Calculated properties

crystal; symmetry; functional; volumetric mass density [g/cm³]; energy relative to competing phases [meV atom⁻¹]; cohesion energy [eV atom⁻¹]; density of states at the Fermi energy [per eV per atom]
CuPt7Sn8Te8; P1, #1; r²SCAN+rVV10; 10.20; 30; 4.45; 0.18